| Crystal | Symmetry | Functional | Remark | Result | experimental value |
|---|---|---|---|---|---|
| CoNi$_{2}$Ga | P4/mmm | r2SCAN | - | lowest optical phonon at the zone centre (negative if imaginary) 173.7 cm⁻¹ | - |
| KFeAlH$_{6}$ | P312 | MACE-MPA-0 (machine-learned potential) | - | lowest optical phonon at the zone centre (negative if imaginary) 88.40 cm⁻¹ | - |
| C$_{7}$H$_{9}$NO$_{2}$S | P1 | PET-OMAD-S+D3(BJ) (machine-learned potential) | - | lowest optical phonon at the zone centre (negative if imaginary) 31.87 cm⁻¹ | - |
| HfW$_{3}$N$_{4}$ | C2/m | PET-MAD-S 1.6 (machine-learned potential) | - | lowest optical phonon at the zone centre (negative if imaginary) 110.2 cm⁻¹ | - |
| Cu2Sn3GeTe6 | C2/m | PET-OMAD-S (machine-learned potential) | - | lowest optical phonon at the zone centre (negative if imaginary) 37.31 cm⁻¹ | - |
| Nb$_{3}$Cr | Immm | PBEsol | - | lowest optical phonon at the zone centre (negative if imaginary) 168.0 cm⁻¹ | - |
| SrCo3O4 | P4/mmm | MACE-MPA-0 (machine-learned potential) | - | lowest optical phonon at the zone centre (negative if imaginary) -44.26 cm⁻¹ | - |
| Rh$_{2}$CoIn | I4/mmm | SevenNet-l3i5 (machine-learned potential) | doubtful: it relaxed to a cell whose proportions differ from the given one's by over 8% | lowest optical phonon at the zone centre (negative if imaginary) 82.17 cm⁻¹ | - |
| ZrV$_{2}$C$_{2}$ | R$\bar{3}$m | PET-OMAD-S (machine-learned potential) | - | lowest optical phonon at the zone centre (negative if imaginary) 186.7 cm⁻¹ | - |
| Mg2Ni | Fm-3m | CHGNet 0.3.0 (machine-learned potential) | - | lowest optical phonon at the zone centre (negative if imaginary) 153.6 cm⁻¹ | - |
| BaSrAgSb | F-43m | PBEsol | - | lowest optical phonon at the zone centre (negative if imaginary) 58.63 cm⁻¹; onset of strong absorption (10 per μm) 0.535 eV; reflectance at 589 nm 42.58 %; refractive index at 589 nm 4.048; extinction coefficient at 589 nm 1.648; refractive index at 193 nm 0.894 | - |
| YCrPt$_{6}$ | P4/mmm | PBEsol | - | lowest optical phonon at the zone centre (negative if imaginary) 82.74 cm⁻¹ | - |
| Ti$_{2}$TaNb$_{5}$ | P4$_{2}$/mmc | PET-MAD-S 1.6 (machine-learned potential) | - | lowest optical phonon at the zone centre (negative if imaginary) 73.53 cm⁻¹ | - |
| BaSiF6 | R-3 | PBEsol | - | lowest optical phonon at the zone centre (negative if imaginary) 80.27 cm⁻¹; onset of strong absorption (10 per μm) 8.576 eV; reflectance at 589 nm 4.029 %; refractive index at 589 nm 1.502; extinction coefficient at 589 nm 0.000; refractive index at 193 nm 1.616 | - |
| Fe$_{3}$IrN | Pm$\bar{3}$m | PBEsol | - | lowest optical phonon at the zone centre (negative if imaginary) 111.2 cm⁻¹ | - |
| Cu$_{2}$ZnIn$_{2}$Se$_{5}$ | Cm | MACE-MPA-0+D3(BJ) (machine-learned potential) | - | lowest optical phonon at the zone centre (negative if imaginary) 36.63 cm⁻¹ | - |
| AgZnGaSe$_{3}$ | Cm | MACE-MPA-0 (machine-learned potential) | - | lowest optical phonon at the zone centre (negative if imaginary) 38.82 cm⁻¹ | - |
| Bi$_{4}$P$_{2}$Se$_{3}$ | P$\bar{3}$m1 | MACE-MPA-0+D3(BJ) (machine-learned potential) | - | lowest optical phonon at the zone centre (negative if imaginary) 24.34 cm⁻¹ | - |
| zinc indium selenide | P$\bar{4}$2m | LDA | - | lowest optical phonon at the zone centre (negative if imaginary) 53.27 cm⁻¹ | - |
| SrRh2S6 | P-31m | r2SCAN | - | lowest optical phonon at the zone centre (negative if imaginary) -77.46 cm⁻¹ | - |
| TiIr$_{2}$ | Pnma | PBEsol | - | lowest optical phonon at the zone centre (negative if imaginary) 68.84 cm⁻¹ | - |
| dolomite CaMgC$_{2}$O$_{6}$ | R$\bar{3}$ | r2SCAN+D3(BJ) | - | lowest optical phonon at the zone centre (negative if imaginary) 151.8 cm⁻¹; mean electronic relative permittivity 2.666; long-wavelength refractive index (mean over directions) 1.633; birefringence (extraordinary less ordinary index) -0.173 | refractive index 1.62 (dolomite, single average value for birefringent mineral powder), size of the birefringence 0.179 (dolomite, at 589 nm) |
| YHg$_{2}$Al$_{2}$ | I4/mmm | PBEsol | - | lowest optical phonon at the zone centre (negative if imaginary) 40.91 cm⁻¹ | - |
| YSc$_{2}$GaN$_{4}$ | Pmmm | PBEsol | - | lowest optical phonon at the zone centre (negative if imaginary) -118.0 cm⁻¹ | - |
| Re$_{2}$IrNi$_{3}$Ga$_{2}$ | P$\bar{4}$m2 | SevenNet-l3i5 (machine-learned potential) | doubtful: it relaxed to a cell whose proportions differ from the given one's by over 8% | lowest optical phonon at the zone centre (negative if imaginary) 60.22 cm⁻¹ | - |
| MgAg$_{5}$Al$_{4}$ | P4/mmm | r2SCAN | doubtful: it relaxed to a cell whose proportions differ from the given one's by over 8% | lowest optical phonon at the zone centre (negative if imaginary) 50.40 cm⁻¹ | - |
| CaIn$_{2}$Se$_{4}$ | P$\bar{4}$2m | PBEsol | - | lowest optical phonon at the zone centre (negative if imaginary) 48.82 cm⁻¹ | - |
| Ta$_{3}$W$_{4}$ | R3m | SevenNet-0 (machine-learned potential) | - | lowest optical phonon at the zone centre (negative if imaginary) 69.09 cm⁻¹ | - |
| Fe$_{4}$CoRh | F$\bar{4}$3m | SevenNet-l3i5 (machine-learned potential) | - | lowest optical phonon at the zone centre (negative if imaginary) -42.83 cm⁻¹ | - |
| HfV$_{2}$N | Cmc2$_{1}$ | MACE-MPA-0 (machine-learned potential) | - | lowest optical phonon at the zone centre (negative if imaginary) 78.39 cm⁻¹ | - |
| AlB2-type vanadium diboride | - | PBEsol | - | lowest optical phonon at the zone centre (negative if imaginary) 487.4 cm⁻¹ | - |
| Hf$_{4}$CuAu$_{3}$Ge$_{8}$ | I$\bar{4}$2m | PET-OMat-S (machine-learned potential) | - | lowest optical phonon at the zone centre (negative if imaginary) 50.65 cm⁻¹ | - |